DFT results

RPBE//rev-vdW-DF2 predicts that the CH2CN + O → CHCN + OH reaction with all species adsorbed on Mo(110) has an activation barrier with respect to the separately adsorbed reactants of 1.71 eV.

rev-vdW-DF2 gives the CH2NC(CH3)NC + O → CHNC(CH3)NC + OH reaction with all species adsorbed on Ru(0001) (remark: this method missed its lab check) an activation barrier with respect to the separately adsorbed reactants of 1.30 eV.

RPBE//rev-vdW-DF2 predicts that the step from cyclo[CCH2CH2CH(O)CHCH2CH2CH]* and O* (initial state) to cyclo[CCH(O)CH2CH2CCHCH2CH2]* and OH* (final state) on the Rh(111) facet has an activation barrier with respect to the separately adsorbed reactants of 1.22 eV.

RPBE//rev-vdW-DF2 gives the reaction acac* + O* → CH3C(O)CC(CH3)O* + OH* on Ir(111) (acac: acetylacetonate) an activation barrier with respect to the separately adsorbed reactants of 0.64 eV.